Simulation summary

Cl/NH-terminated β-Si3N4(0001) (6.0 Cl nm⁻², 6.0 NH nm⁻²), HfCl4 adsorbed, 1.50 nm² cell, gas at 10 Pa by transition-state theory on optB88-vdW//r2SCAN+rVV10 (remark: not checked against measurements) => lg θ_eq for molecular adsorption at 250 °C, with no reactions considered -8.9